Mn₃CoLi₂O₈ (space group R3m), under biaxial strain of +0.5% in the (0001) plane by PBEsol+U → largest spin moment on one atom 3.049 μB
PtCo₃Fe₄ (space group Cmmm) by PET-OMat-S (machine-learned potential) → bulk modulus 172 GPa
ordered Ga₀.₇₅Al₀.₂₅P₀.₇₅Sb₀.₂₅ (space group Pmm2) by PET-OMAD-S (machine-learned potential) → bulk modulus 70 GPa
TaZrSi₂ (space group Pmmm) by MACE-MPA-0 (machine-learned potential) → shear modulus (Hill average) 54.62 GPa, Young's modulus (Hill average) 145.3 GPa, Poisson's ratio (Hill average) 0.330, longitudinal speed of sound in a polycrystal 5.154 km/s, transverse speed of sound in a polycrystal 2.597 km/s, elastic Debye temperature 338.3 K